Computed values

* Si_Se in free-standing monolayer 2H-WSe2: dielectric-dependent range-separated hybrid r2SCAN (remark: such values missed their lab check) acceptor ionization energy (-1/0) 1.25 eV, transition level ε(-1/0) measured down from the CBM 1.32 eV, (0/-1) transition level referenced to vacuum -4.51 eV, transition level ε(-2/-1) measured from the VBM 2.71 eV, transition level ε(-2/-1) measured down from the CBM -0.14 eV, (-1/-2) transition level referenced to vacuum -3.05 eV